Calculated properties

Crystal  Space group  Case  Method  Remark  Result
Mo(111) with adsorbed CH2CCHC(CH2)O  -  -  optB88-vdW//rev-vdW-DF2  the same calculation in rev-vdW-DF2 missed its lab check  formation energy taking CH4(g), H2O(g) and H2(g) as reference states 3.07 eV
CH3O adsorbed on Si-terminated t-WSi2(112)  -  -  r2SCAN+rVV10//rev-vdW-DF2  the same calculation in rev-vdW-DF2 missed its lab check  formation energy taking CH4(g), H2O(g) and H2(g) as reference states -0.41 eV
cyclo[CH(SiI2)CHCHCHCH] on Si-terminated PtSi(011) (axes b < a < c)  -  -  r2SCAN+rVV10//rev-vdW-DF2  the same calculation in rev-vdW-DF2 missed its lab check  formation energy with HI(g), SiH4(g), CH4(g) and H2(g) as reference species 2.21 eV
Cl_O in a-In2O3  -  at an O site originally bonded to In at 2.05 Å, In at 2.11 Å, In at 2.20 Å, In at 2.23 Å, Fermi level at the conduction band minimum, against ½Cl2 and ½O2  HSE06  a learned potential made the glass; not checked against measurements; one site in one model; the ion has left its site, so it's more like an interstitial near a neutral vacancy  charged-state formation energy (q = -1) 4.00 eV
H interstitial near the interface of fully strained Al0.25Ga0.75N on GaN(0001)  -  2.7 Å into the GaN from interface 1, the Ga face, (0001), of GaN against Al0.25Ga0.75N, bonded to 1 N at charge +1, bonded to 3 Ga at charge -1, Fermi level at the VBM of GaN, against H2 molecules  HISS  one site in one model; its depth differs with its charge; not checked against measurements  ΔHf (q = +1) -1.17 eV
NbB2  P6/mmm  neutral Nb vacancy  PBEsol on r2SCAN geometries  not checked against measurements  defect formation energy with the Nb chemical potential set to bulk Nb 1.87 eV
Ir(211) with adsorbed CH2CHCHCH2O  -  -  optB88-vdW//rev-vdW-DF2  the same calculation in rev-vdW-DF2 missed its lab check  formation energy taking CH4(g), H2O(g) and H2(g) as reference states 1.98 eV
Ru(0001) with adsorbed CH2C(O)CHCCHC  -  -  RPBE//rev-vdW-DF2  the same calculation in rev-vdW-DF2 missed its lab check  formation energy taking CH4(g), H2O(g) and H2(g) as reference states 7.77 eV
CH2C on Co/Si-terminated CoSi2(110)  -  -  rev-vdW-DF2  this method missed its lab check  reaction energy of formation from gaseous CH4 and gaseous H2 2.45 eV
CH2NCH adsorbed on Al/Co-terminated CoAl(110)  -  -  optB88-vdW//rev-vdW-DF2  the same calculation in rev-vdW-DF2 missed its lab check  formation energy taking CH4(g), NH3(g) and H2(g) as reference states 2.34 eV
CH3C(CH)NC on Co/Si-terminated CoSi(100)  -  -  rev-vdW-DF2  this method missed its lab check  formation energy taking CH4(g), NH3(g) and H2(g) as reference states 4.70 eV
an O vacancy near the interface of HfO2/SiO2 on Si(001)  -  2.2 Å into the amorphous SiO2 from interface 1, the upper (001) face of Si against SiO2, at a site bonded to 2 Si, Fermi level at the VBM of Si, against O2 molecules  r2SCAN  one site in one model; not converged with the cell's size; not checked against measurements  ΔHf (q = +2) 7.91 eV; ΔHf (q = +1) 6.70 eV
interstitial molecular O2 in amorphous gallium zinc oxide (Ga:Zn = 1:1)  -  at a site beside a void where it rests at charge 0 as a triplet O2 molecule, with O bonded to Zn at 2.46 Å, and O bonded to no metal, Fermi level at the conduction band minimum, against O2 gas  r2SCAN  a learned potential made the glass; not checked against measurements, and a related check on crystals missed; without dispersion; one site in one model  charged-state formation energy (q = 0) 0.40 eV; charged-state formation energy (q = -1) 0.04 eV; charged-state formation energy (q = -2) -0.72 eV
interstitially incorporated N2 molecule in amorphous-phase InGaZnO4  -  mean over sites beside voids, Fermi level at the conduction band minimum, against N2 gas  HSE06 (relaxed in HSE06)  a learned potential made the glass; not checked against measurements; without dispersion  charged-state formation energy (q = 0) 1.21 eV
one added water molecule (whole or as two hydroxyls) in amorphous In-Ga-Zn oxide (In:Ga:Zn = 1:1:2)  -  mean over sites beside voids, Fermi level at the conduction band minimum, against water vapour  r2SCAN  a learned potential made the glass; not checked against measurements, and a related check on crystals missed; without dispersion  formation energy (charge 0, as two hydroxyls) -1.31 eV; formation energy (charge 0, as a whole molecule) -0.75 eV
NH2 adsorbed on Al/Ir-terminated IrAl(110)  -  -  r2SCAN+rVV10//rev-vdW-DF2  the same calculation in rev-vdW-DF2 missed its lab check  reaction energy of formation from gaseous NH3 and gaseous H2 -0.60 eV
SiClI2 adsorbed on Si-terminated C49-TiSi2(021) (axes a < c < b)  -  -  r2SCAN+rVV10//rev-vdW-DF2  the same calculation in rev-vdW-DF2 missed its lab check; the surface itself rearranges; an adsorbate has partly split  formation energy with HCl(g), SiH4(g), HI(g) and H2(g) as reference species -3.49 eV
F_i in a-Ga-Zn-O (Ga:Zn = 1:5)  -  at a site where it rests at charge -1 as a fluoride ion, with F bonded to Ga at 1.99 Å, Zn at 2.05 Å, Zn at 2.27 Å, Fermi level at the conduction band minimum, against ½F2  HISS  a learned potential made the glass; not checked against measurements; one site in one model  charged-state formation energy (q = -1) -4.10 eV
Rh(CO)4 adsorbed on Rh(111)  -  -  optB88-vdW//rev-vdW-DF2  the same calculation in rev-vdW-DF2 missed its lab check; a ligand is bound by another atom than usual  reaction energy to form it from solid rhodium and gaseous CH4, H2O and H2 4.33 eV
SiHCl2 adsorbed on the Si-terminated TaSi2(10-12) surface  -  -  rev-vdW-DF2  this method missed its lab check; some starts fell apart, so it may be short-lived  formation energy taking HCl(g), SiH4(g) and H2(g) as reference states -2.46 eV
Hf(N(CH3)2)3(NH2) adsorbed on Hf/N-terminated HfN(100)  -  -  r2SCAN+rVV10//rev-vdW-DF2  the same calculation in rev-vdW-DF2 missed its lab check  reaction energy to form it from solid hafnium and gaseous CH4, NH3 and H2 -0.27 eV
F_i in a-In-Zn-O (In:Zn = 1:3)  -  mean over sites, Fermi level at the conduction band minimum, against ½F2  HSE06  a learned potential made the glass; not checked against measurements  charged-state formation energy (q = -1) -2.73 eV
interstitial O2 molecule in a-InGaZnO of composition In:Ga:Zn = 3:1:2  -  at a site beside a void where it rests at charge 0 as a triplet O2 molecule, with O bonded to In at 2.59 Å, and O bonded to no metal, Fermi level at the conduction band minimum, against O2 gas  HISS  a learned potential made the glass; not checked against measurements, and a related check on crystals missed; without dispersion; one site in one model  charged-state formation energy (q = 0) 1.11 eV; charged-state formation energy (q = -1) 0.20 eV; charged-state formation energy (q = -2) -0.24 eV
AlH(N(CH3)3)/W(110)  -  -  rev-vdW-DF2  this method missed its lab check  reaction energy to form it from solid aluminum and gaseous CH4, NH3 and H2 -0.07 eV